r2SCAN+rVV10 run on thallium indium gallium telluride TlIn2GaTe4 [No. 23], neutral Ga-site vacancy (V_Ga), Ga-rich finished: formation energy E_f = 1.9 eV
DFT-r2SCAN run on gold titanium nitride AuTi5N4 [No. 194], neutral N-site vacancy (V_N), N-rich finished: formation energy E_f = 3.0 eV
DFT-r2SCAN run on potassium tin selenide K3SnSe3 [No. 14], neutral Se-site vacancy (V_Se), Se-rich finished: formation energy E_f = 1.8 eV
DFT-r2SCAN run on MgZnTi2O6 [R3], neutral O vacancy, O-rich finished: formation energy E_f = 5.6 eV
DFT-r2SCAN run on Rb2Cd2O3 [P21/c], neutral Cd vacancy, Cd-rich finished: formation energy E_f = 4.3 eV
r2SCAN+U run on Li2NiSnO4 [P2/m], neutral O vacancy, O-rich finished: formation energy E_f = 4.3 eV
DFT-HSE06 run on terbium silver selenide TbAgSe2 [No. 109], neutral Se-site vacancy (V_Se), Se-rich finished: formation energy E_f = 2.5 eV
DFT-r2SCAN run on calcium thulium sulfide CaTm2S4 [No. 62], neutral S-site vacancy (V_S), S-rich finished: formation energy E_f = 4.7 eV
DFT-r2SCAN run on hafnium platinum nitride Hf3PtN [No. 63], neutral N-site vacancy (V_N), N-rich finished: formation energy E_f = 4.5 eV
r2SCAN+rVV10 run on CuCd2GaSe2S2 [Cm], neutral Cd vacancy, Cd-rich finished: formation energy E_f = 1.3 eV
r2SCAN+rVV10 run on mercury beryllium selenide HgBeSe2 [No. 122], neutral Hg-site vacancy (V_Hg), Hg-rich finished: formation energy E_f = 2.4 eV
DFT-r2SCAN run on Sc5Ir3 [P63/mcm], neutral Ir vacancy, Ir-rich finished: formation energy E_f = 2.5 eV
DFT-r2SCAN run on lanthanum gallium telluride LaGaTe2 [No. 63], neutral Ga-site vacancy (V_Ga), Ga-rich finished: formation energy E_f = 1.4 eV
HSE06+D3 run on SnGeS3 [No. 14], neutral S-site vacancy (V_S), S-rich finished: formation energy E_f = 1.3 eV
r2SCAN+rVV10 run on Y2GaS [I41/amd], neutral Y vacancy, Y-rich finished: formation energy E_f = 3.6 eV
DFT-r2SCAN run on Cu2GaAlSe2S2 [No. 5], neutral Cu-site vacancy (V_Cu), Cu-rich finished: formation energy E_f = 0.4 eV